{"compound": "Mn2BiO6", "space_group": "P-31m", "method": "r2SCAN+U", "MFP above which phonons contribute half of κL at 300 K from the Boltzmann transport equation with r²SCAN+U [nm]": 48.6, "four-phonon contribution to the total scattering rate of heat-carrying phonons at 300 K (BTE, r2SCAN+U) [%]": 6.4}
{"compound": "Cu3Sc", "space_group": "Pmmn", "method": "DFT (r2SCAN)", "enthalpy of formation [eV/atom]": -0.2}
{"compound": "Li2BaI4", "space_group": "I-42d", "method": "DFT (r2SCAN)", "total magnetic moment per atom [Bohr magnetons per atom]": 0.0}
{"compound": "DyV2Fe10", "space_group": "Immm", "system": "(100) surface", "method": "DFT (r2SCAN)", "surface energy [J/m^2]": 2.3}
{"compound": "Al3BN4", "space_group": "Pmn2_1", "method": "DFT (r2SCAN)", "mean atomic volume [Å^3/atom]": 9}
{"compound": "potassium zirconate", "space_group": "Pnma", "method": "G0W0@r2SCAN", "offset of the lowest direct bandgap above the fundamental bandgap in one-shot GW before excitonic corrections [eV]": 0.01}
{"compound": "Bi2Sb2Te3Se3", "space_group": "R3m", "method": "HSE06+D3", "mean atomic volume [Å^3/atom]": 29}
{"compound": "Pb4Au3Cs", "space_group": "Cmcm", "method": "Meep, on r2SCAN", "365 nm extinction ratio as a wire-grid polarizer [dB]": 20.0, "TM transmittance of the wire-grid polarizer at 365 nm [%]": 65}
{"compound": "GaYN2", "space_group": "Pmc2_1", "method": "hybrid DFT (HSE06)", "calculated smallest direct gap [eV]": 2.42, "ρ [g/cc]": 5.39, "energy relative to competing phases [meV per atom]": 211}
{"compound": "In2GeSe", "space_group": "I-42d", "method": "hybrid DFT (HSE06)", "enthalpy of formation [eV/atom]": -0.3}
{"compound": "zinc thiogallate", "space_group": "P-3m1", "method": "HSE06+D3", "enthalpy of formation [eV/atom]": -0.7}
{"compound": "GaZnAgTe3", "space_group": "C222_1", "system": "(031) surface", "method": "r2SCAN+rVV10", "surface energy [J/m^2]": 0.5}